Calculated properties

| Compound | Symmetry | System | Functional | Remark | Result |
|---|---|---|---|---|---|
| zirconium copper germanide Zr2CuGe4 | Cmcm, no. 63 | relaxed using the r2SCAN functional, c the shortest axis and b the longest | r2SCAN + Boltzmann transport with a constant mean free path | this method missed its lab check; so anisotropic that a polycrystal's value can lie far from the mean | Hall carrier density at 295 K from the absolute value of the average Hall coefficient 0.685 ×10²² cm⁻³; Hall mobility per nanometre of carrier mean free path (T = 295 K) 3.94 cm²/Vs |
| Ag | Fm-3m, no. 225 | freestanding 0.87-nm-diameter nanowire oriented along the [100] direction, periodic cell containing 14 atoms | r2SCAN | - | electronic density of states at the Fermi energy, N(EF) 0.448 states/(eV atom) |
| amorphous indium gallium zinc oxide with an atomic ratio of In:Ga:Zn = 4:2:3 | - | Ga atom (bonded to 4 O at 1.83 to 1.92 Å), sample 6, generated by quenching, no defect introduced | HSE06 on r2SCAN geometries | such values missed their lab check; a learned potential made the glass | nuclear quadrupole coupling constant C_Q of ⁷¹Ga 21.3 MHz |
| thermal Mo ALD on Mo(110) using MoH2(EtCp)2 followed by NH3 | - | doses: 10 Pa for 2 s then 100 Pa for 10 s, with 5 s purges | a mean-field microkinetic model on r2SCAN+rVV10//rev-vdW-DF2 (worse than guessing on published processes) | this model missed its lab check; the precursor already loosens a ligand as it lands; the model has no sink for the precursor's carbon, so any that stays limits growth; no growth of Mo, with solid MoC favoured; that may be false, as this functional puts deposition too far uphill | net growth per cycle of molybdenum at a deposition temperature of 100 °C 0.00 atoms/nm²; net growth per cycle of molybdenum at a deposition temperature of 200 °C 0.00 atoms/nm² |
| CHOH adsorbed on Si-terminated IrSi(011) (axes b < a < c) | - | - | optB88-vdW//rev-vdW-DF2 | the same calculation in rev-vdW-DF2 missed its lab check | E_form (ref. CH4(g), H2O(g), H2(g)) 1.35 eV |
| one Nb atom on free-standing pristine hexagonal bilayer SiO2 | - | - | HSE06+rVV10 on r2SCAN+rVV10 geometries | not checked against measurements | energy barrier for passing through the monolayer from the landing site 0.71 eV; out-of-plane migration barrier through the layer, starting at the deepest site 1.31 eV |
| wurtzite GaN with Y on 33.3% of the cation sites | - | (0001) film at -3% biaxial strain, one quasi-random Ga32Y16N48 cell | LDA | not checked against measurements | vL along c at constant D 6.83 km s⁻¹ |
| bare Ru(0001) surface | - | reaction APTES → C9H22NO3Si* + H* (by C-H scission; APTES = (3-aminopropyl)triethoxysilane), surface cell area 1.01 nm² | optB88-vdW//r2SCAN+rVV10 | r2SCAN+rVV10 missed its lab check on barriers; crowded by its periodic images | transition-state energy relative to the adsorbed state 0.57 eV; energy of the transition state with respect to the separated reactants -1.68 eV |
| gaseous hfac⁻ | - | singlet, anion of: the neutral radical of the hexafluoroacetylacetonato ligand | ωB97X-D3(BJ) | - | partial charge per O atom (Hirshfeld) -0.32 e; lowest charge from Hirshfeld population analysis on any C site without bonds to H 0.03 e; most positive Hirshfeld partial charge on any carbon atom not bound to hydrogen 0.19 e; q_Hirshfeld(CH group) -0.20 e; partial charge per F atom (Hirshfeld) -0.10 e |
| amorphous HfO2 | - | reaction Hf-O + H2 → Hf-H + H-O of one molecule with one Hf-O bond, at one 2 Å bond picked as typical, with the attacked Hf bonded to 5 O, and the leaving O to 4 Hf at angles of 102°, 108° and 123° to the bond | rev-vdW-DF2 on r2SCAN+rVV10 geometries | barely checked against measurements; a learned potential made the glass; other bonds change too; probably about 0.2 eV too low, to judge by coupled cluster on molecules; the search is unsure in glasses with a metal; includes the molecule's move from another atom, where it may react more easily; the attacked bond doesn't fully break; a higher saddle may lie on the way | ETS − E(lowest state of the molecule beside the bond) 0.73 eV |
| charge-compensated Ni-doped tetragonal HfO2 (P42/nmc) with Ni on 9.38% of cation sites and vacancies on 4.69% of O sites | - | zero stress, one Hf29Ni3O61 special quasirandom structure (SQS) | r2SCAN+rVV10 | not checked against measurements; the tetragonal cell is distorted, and is tetragonal only on average | ⟨ε∞⟩ 4.74 |
| amorphous SiO2 with 4.1 OH/nm² | - | reaction O-H* + MoO2Cl2 → O-MoO2Cl* + HCl at a full inhibitor layer of acetic acid (bound by AcOH + OH* → C2H3O2* + H2O; 3.4 per nm²), surface cell area 1.45 nm² | HSE06-D3(BJ)//r2SCAN+rVV10 | not checked against measurements; one patch of a glass that a learned potential made; the slab has a lower form | energy of the transition state with respect to the separated reactants 0.68 eV; transition-state energy relative to the adsorbed state 1.48 eV; energy change of reaction from isolated reactants to adsorbed products -0.02 eV; ΔE_rxn (separated reactants → separated products) 0.33 eV |